Within r2SCAN, the Ru_Cu-B_i pair in cubic Cu (copper) (#225) (108-site supercell, pair separation 1.91 Å, 4 common host neighbors, B coordinated by 5 Cu) is found to have a shortest B-Cu interatomic distance of 1.93 Å.